{"compound": "rhombohedral ordered Mg0.4Cd0.2Zn0.4O", "space_group": "R3m", "system": "biaxial ε∥ = +1.5%, (10-10) plane", "method": "DFT-LDA", "theoretical bandgap energy [eV]": 0.47}